MS0 gives PbSr2Se3 [P-3m1] a computed E_g of 2.08 eV. optPBE-vdW predicts that MgBaO2 [P3121] has a computed E_g of 3.28 eV.